## regular Sn-Al bond with added H near the interface of amorphous Al2O3 on SnO(001), 0.7 Å into the SnO from interface 1
HSE06+D3(BJ) results
remark: one site in one model; shallow levels aren't counted; the passivant doesn't stay bonded at the defect; the defect moves or rebonds away from this site
defect charge q stable over the whole SnO bandgap: 1 e